1. Co transport along the (10-11)/[1-210] symmetric tilt grain boundary in hexagonal close-packed Ru: DFT-r2SCAN (remark: this method missed its lab check) segregation energy referenced to the solute's lowest-energy site in bulk Ru (negative values favor segregation) -0.43 eV